With HSE06+D3(BJ), we obtain for N_{S} (site 2 of 2) in Pt3S2Se2Te2 (P3m1) (1 of 8 replaced) a density of states N(E) averaged over approximately EF ± 0.4 eV of 0.129 states/eV per atom.

Calculations on NaBaNb2O6 (P4/mmm) with HSEsol yield a density of states N(E) averaged over approximately EF ± 0.4 eV of 0.152 states/eV per atom, a G_Hill of 115.1 GPa, a Hill-averaged Young's modulus of 291.6 GPa, an elastic stiffness coefficient c11 of 356.0 GPa, an elastic stiffness coefficient c12 of 168.0 GPa and an elastic stiffness coefficient c13 of 101.5 GPa.

Calculations on NpNi2 (C2/m) with OFR2 yield a density of states N(E) averaged over approximately EF ± 0.4 eV of 1.566 states/eV per atom and a maximum local spin moment of 3.253 Bohr magnetons.

With LDA, we obtain for Pd_{Ni} (site 2 of 4) in RhCo5Ni4 (P1) (1 of 12 replaced) a density of states N(E) averaged over approximately EF ± 0.4 eV of 1.323 states/eV per atom, a spin polarisation of the electronic states near the Fermi level of -47.09 %, a net μ_spin per cell of 34.19 Bohr magnetons and a maximum local spin moment of 1.689 Bohr magnetons.

With TASK, we obtain for W substituting for Sc (next to 9 Ag and 1 Au) in Sc2AuAg3 (P4mm) (1 in 8) a density of states N(E) averaged over approximately EF ± 0.4 eV of 0.321 states/eV per atom.

Calculations on Ag_{In} (site 1 of 3) in In5Sn3 (P4/mmm) (1 of 20 replaced) with r²SCAN+SOC (remark: doubtful) yield a density of states N(E) averaged over approximately EF ± 0.4 eV of 0.439 states/eV per atom.

Calculations on V_{Co}^{0} in Ta2CoAl3 (R-3m) (simulation box of 24 atoms) with HISS+SOC (remark: doubtful: the run may have ended in a false, metastable or unconverged electronic or spin state) yield a density of states N(E) averaged over approximately EF ± 0.4 eV of 0.261 states/eV per atom.

With LDA, we obtain for V_{Au}^{0} (4-fold site) in AuTeSe (P2/c) (simulation box of 24 atoms) a density of states N(E) averaged over approximately EF ± 0.4 eV of 0.459 states/eV per atom.

With r²SCAN+D3(BJ), we obtain for Ge_{Pd}^{0} in YPdZnGe2 (I-4m2) (simulation box of 25 atoms) a density of states N(E) averaged over approximately EF ± 0.4 eV of 0.316 states/eV per atom.

Calculations on CaCuO2 (P4/mmm) with HSE06 yield a density of states N(E) averaged over approximately EF ± 0.4 eV of 0.136 states/eV per atom.

With r²SCAN, we obtain for a neutral Ba vacancy in BaMg2AuZn (I4mm) (25-atom cell) a density of states N(E) averaged over approximately EF ± 0.4 eV of 0.602 states/eV per atom.

With optB88-vdW, we obtain for Cu2Al3 (P-3m1) a density of states N(E) averaged over approximately EF ± 0.4 eV of 0.276 states/eV per atom.

With BEEF-vdW, we obtain for V_{Mg}^{0} (next to 1 Al, 10 Mg and 1 Sn) in Mg14AlSn (P312) (simulation box of 48 atoms) a density of states N(E) averaged over approximately EF ± 0.4 eV of 0.447 states/eV per atom.

With LDA, we obtain for Zr6FeAs2 (P-62m) a density of states N(E) averaged over approximately EF ± 0.4 eV of 0.930 states/eV per atom.

With PBEsol, we obtain for a neutral Sn-on-Pd antisite (site 3 of 5) in CrPd12Sn3 (P4/mmm) (32-atom cell) a density of states N(E) averaged over approximately EF ± 0.4 eV of 0.602 states/eV per atom, a spin polarisation of the electronic states near the Fermi level of 37.96 %, a net μ_spin per cell of 6.676 Bohr magnetons and a maximum local spin moment of 3.072 Bohr magnetons.

With r²SCAN+rVV10, we obtain for VSnS4 (Pmn21) a density of states N(E) averaged over approximately EF ± 0.4 eV of 0.327 states/eV per atom, a spin polarisation of the electronic states near the Fermi level of 76.76 % and a maximum local spin moment of 1.161 Bohr magnetons.

With PBEsol, we obtain for a neutral Mo vacancy (next to 8 Mo) in Mo7Ni (Im-3m) (32-atom cell) (remark: doubtful: the average over energy may be far from the value at the Fermi level itself, and can even change the other way) a density of states N(E) averaged over approximately EF ± 0.4 eV of 0.967 states/eV per atom.

With PBEsol, we obtain for Re_{Si} in CsCl-type RuSi (1 of 16 replaced) a density of states N(E) averaged over approximately EF ± 0.4 eV of 0.281 states/eV per atom, a spin polarisation of the electronic states near the Fermi level of 14.20 %, a net μ_spin per cell of 2.141 Bohr magnetons and a maximum local spin moment of 1.340 Bohr magnetons.

With PBEsol, we obtain for Re_{W} (site 5 of 5) in W5MoIr5Cu (Pm) (1 of 10 replaced) a density of states N(E) averaged over approximately EF ± 0.4 eV of 0.575 states/eV per atom.

Calculations on Ga_{Al} in TiMo5Al2 (R-3m) (1 of 8 replaced) with HISS yield a density of states N(E) averaged over approximately EF ± 0.4 eV of 0.838 states/eV per atom.

With r²SCAN, we obtain for O_{i}^{0} in Zr3TiNb2N6 (P1) (simulation box of 24 atoms) a density of states N(E) averaged over approximately EF ± 0.4 eV of 0.313 states/eV per atom.

With r²SCAN+SOC, we obtain for Al_{Sn} in MgAg2Sn (P4/mmm) (1 of 8 replaced) a density of states N(E) averaged over approximately EF ± 0.4 eV of 0.278 states/eV per atom.

With r²SCAN-L, we obtain for ZrPt4Hg3Au (Fmm2) a density of states N(E) averaged over approximately EF ± 0.4 eV of 0.544 states/eV per atom.

With LDA, we obtain for Co4NiSi10 (I4/mmm) a density of states N(E) averaged over approximately EF ± 0.4 eV of 0.298 states/eV per atom.